We ran r2SCAN shifted to the HSE06 gap on CeNbN<sub>3</sub> (P2<sub>1</sub>/m) and found that its static refractive index n(0) is 2.96, its electronic dielectric constant is 8.74, its refractive index at 589 nm is 3.67, its long-wavelength refractive-index anisotropy is 0.162, its optical birefringence at 589 nm is 0.412 and its direct absorption edge (α = 1 μm⁻¹) is 2.19 eV.
We ran r2SCAN shifted to the HSE06 gap on AuIrSe<sub>2</sub> (R-3m) and found that its static refractive index n(0) is 3.22, its electronic dielectric constant is 10.4, its refractive index at 589 nm is 3.97, its long-wavelength refractive-index anisotropy is 0.237, its optical birefringence at 589 nm is 0.810 and its direct absorption edge (α = 1 μm⁻¹) is 2.14 eV.
When C<sub>4</sub>H<sub>12</sub>Cu<sub>2</sub>F<sub>4</sub>N<sub>2</sub>O<sub>4</sub> (C2/c) is calculated with r2SCAN+rVV10 shifted to the HSE06 gap, the static refractive index n(0) is 1.56, the electronic dielectric constant is 2.43, the refractive index at 589 nm is 1.57, the long-wavelength refractive-index anisotropy is 0.036, the optical birefringence at 589 nm is 0.037 and the Abbe no. is 52.
We ran r2SCAN+rVV10 shifted to the HSE06 gap on C<sub>16</sub>H<sub>15</sub>NO<sub>8</sub> (P-1) and found that its static refractive index n(0) is 1.79, its electronic dielectric constant is 3.20, its refractive index at 589 nm is 1.84, its long-wavelength refractive-index anisotropy is 0.262, its optical birefringence at 589 nm is 0.295 and its Abbe no. is 19.
When C<sub>13</sub>H<sub>19</sub>Cl<sub>2</sub>NO (P-1) is calculated with r2SCAN+rVV10 shifted to the HSE06 gap, the static refractive index n(0) is 1.70, the electronic dielectric constant is 2.87, the refractive index at 589 nm is 1.73, the long-wavelength refractive-index anisotropy is 0.222, the optical birefringence at 589 nm is 0.255 and the Abbe no. is 27.
When Tl<sub>2</sub>MnF<sub>5</sub>·H<sub>2</sub>O (Cmcm) is calculated with r2SCAN+U+rVV10 shifted to the HSE06 gap, the static refractive index n(0) is 1.76, the electronic dielectric constant is 3.10, the refractive index at 589 nm is 1.79, the long-wavelength refractive-index anisotropy is 0.059, the optical birefringence at 589 nm is 0.065 and the Abbe no. is 35.
We ran r2SCAN shifted to the HSE06 gap on MgSeO<sub>4</sub> (Cmce) and found that its static refractive index n(0) is 1.74, its electronic dielectric constant is 3.02, its refractive index at 589 nm is 1.76, its long-wavelength refractive-index anisotropy is 0.100, its optical birefringence at 589 nm is 0.105 and its Abbe no. is 54.
We ran r2SCAN+rVV10 shifted to the HSE06 gap on Tl<sub>2</sub>Te<sub>3</sub> (Cc) and found that its static refractive index n(0) is 4.19, its electronic dielectric constant is 17.5, its refractive index at 589 nm is 4.45, its long-wavelength refractive-index anisotropy is 1.240, its optical birefringence at 589 nm is 1.218 and its direct absorption edge (α = 1 μm⁻¹) is 1.21 eV.
We ran r2SCAN+rVV10 shifted to the HSE06 gap on Cu<sub>3</sub>(TeO<sub>3</sub>)<sub>2</sub>I<sub>2</sub> (C2/m) and found that its static refractive index n(0) is 2.24, its electronic dielectric constant is 5.03, its refractive index at 589 nm is 2.41, its long-wavelength refractive-index anisotropy is 0.499, its optical birefringence at 589 nm is 0.664 and its direct absorption edge (α = 1 μm⁻¹) is 2.82 eV.
We ran r2SCAN shifted to the HSE06 gap on CaIn<sub>2</sub>O<sub>4</sub> (Cmcm) and found that its static refractive index n(0) is 1.98, its electronic dielectric constant is 3.94, its refractive index at 589 nm is 2.03, its long-wavelength refractive-index anisotropy is 0.031, its optical birefringence at 589 nm is 0.029 and its Abbe no. is 27.
We ran r2SCAN+rVV10 shifted to the HSE06 gap on Tl<sub>2</sub>RaBr<sub>8</sub> (C2/m) and found that its static refractive index n(0) is 2.01, its electronic dielectric constant is 4.05, its refractive index at 589 nm is 2.17, its long-wavelength refractive-index anisotropy is 0.152, its optical birefringence at 589 nm is 0.186 and its direct absorption edge (α = 1 μm⁻¹) is 2.49 eV.
We ran r2SCAN+rVV10 shifted to the HSE06 gap on CsYZnTe<sub>3</sub> (Cmcm) and found that its static refractive index n(0) is 2.52, its electronic dielectric constant is 6.35, its refractive index at 589 nm is 2.79, its long-wavelength refractive-index anisotropy is 0.165, its optical birefringence at 589 nm is 0.294 and its direct absorption edge (α = 1 μm⁻¹) is 2.29 eV.
When K<sub>2</sub>PbCdO<sub>4</sub> (P2/m) is calculated with r2SCAN shifted to the HSE06 gap, the static refractive index n(0) is 2.00, the electronic dielectric constant is 4.00, the refractive index at 589 nm is 2.09, the long-wavelength refractive-index anisotropy is 0.144, the optical birefringence at 589 nm is 0.165 and the direct absorption edge (α = 1 μm⁻¹) is 3.01 eV.
We ran r2SCAN+U shifted to the HSE06 gap on CoMn<sub>2</sub>O<sub>4</sub> (P1) and found that its static refractive index n(0) is 2.22, its electronic dielectric constant is 4.93, its refractive index at 589 nm is 2.50, its long-wavelength refractive-index anisotropy is 0.374, its optical birefringence at 589 nm is 0.469 and its direct absorption edge (α = 1 μm⁻¹) is 2.09 eV.
We ran r2SCAN+rVV10 shifted to the HSE06 gap on CaNpCl<sub>6</sub> (C2/m) and found that its static refractive index n(0) is 1.75, its electronic dielectric constant is 3.08, its refractive index at 589 nm is 1.79, its long-wavelength refractive-index anisotropy is 0.047, its optical birefringence at 589 nm is 0.051 and its Abbe no. is 33.
When melilite-type Na<sub>2</sub>LiBe<sub>2</sub>F<sub>7</sub> is calculated with r2SCAN shifted to the HSE06 gap, the static refractive index n(0) is 1.32, the electronic dielectric constant is 1.75, the refractive index at 589 nm is 1.32, the long-wavelength refractive-index anisotropy is 0.001, the optical birefringence at 589 nm is 0.001 and the Abbe no. is 130.
We ran r2SCAN shifted to the HSE06 gap with spin–orbit coupling on Bi<sub>2</sub>Mo<sub>3</sub>O<sub>12</sub> (C2/c) and found that its static refractive index n(0) is 2.32, its electronic dielectric constant is 5.37, its refractive index at 589 nm is 2.43, its long-wavelength refractive-index anisotropy is 0.137, its optical birefringence at 589 nm is 0.169 and its Abbe no. is 15.
When schafarzikite-type ZnSb<sub>2</sub>O<sub>4</sub> is calculated with r2SCAN shifted to the HSE06 gap, the static refractive index n(0) is 2.10, the electronic dielectric constant is 4.42, the refractive index at 589 nm is 2.18, the long-wavelength refractive-index anisotropy is 0.046, the optical birefringence at 589 nm is 0.056 and the Abbe no. is 19.
We ran r2SCAN+rVV10 shifted to the HSE06 gap on BiGaTe<sub>2</sub> (R-3m) and found that its static refractive index n(0) is 7.61, its electronic dielectric constant is 57.9, its refractive index at 589 nm is 2.76, its long-wavelength refractive-index anisotropy is 0.450, its optical birefringence at 589 nm is 0.597 and its direct absorption edge (α = 1 μm⁻¹) is 0.47 eV.
We ran r2SCAN+rVV10 shifted to the HSE06 gap on Cs<sub>3</sub>GaAs<sub>2</sub> (P2<sub>1</sub>/c) and found that its static refractive index n(0) is 2.47, its electronic dielectric constant is 6.13, its refractive index at 589 nm is 3.01, its long-wavelength refractive-index anisotropy is 0.450, its optical birefringence at 589 nm is 0.863 and its direct absorption edge (α = 1 μm⁻¹) is 1.67 eV.
When Sr<sub>5</sub>Ca<sub>3</sub>Mn<sub>3</sub>Ti<sub>5</sub>O<sub>24</sub> (P1) is calculated with r2SCAN+U shifted to the HSE06 gap, the static refractive index n(0) is 2.33, the electronic dielectric constant is 5.43, the refractive index at 589 nm is 2.49, the long-wavelength refractive-index anisotropy is 0.024, the optical birefringence at 589 nm is 0.060 and the direct absorption edge (α = 1 μm⁻¹) is 2.55 eV.
When Rb<sub>6</sub>CaBr<sub>8</sub> (R-3) is calculated with r2SCAN+rVV10 shifted to the HSE06 gap, the static refractive index n(0) is 1.65, the electronic dielectric constant is 2.72, the refractive index at 589 nm is 1.67, the long-wavelength refractive-index anisotropy is 0.001, the optical birefringence at 589 nm is 0.002 and the Abbe no. is 38.
We ran r2SCAN+U+rVV10 shifted to the HSE06 gap on KYFeCl<sub>6</sub> (C2) and found that its static refractive index n(0) is 1.71, its electronic dielectric constant is 2.91, its refractive index at 589 nm is 1.73, its long-wavelength refractive-index anisotropy is 0.029, its optical birefringence at 589 nm is 0.033 and its Abbe no. is 37.
When Ni(OH)Cl (R3m) is calculated with r2SCAN+U+rVV10 shifted to the HSE06 gap, the static refractive index n(0) is 1.86, the electronic dielectric constant is 3.46, the refractive index at 589 nm is 1.89, the long-wavelength refractive-index anisotropy is 0.011, the optical birefringence at 589 nm is 0.014 and the Abbe no. is 39.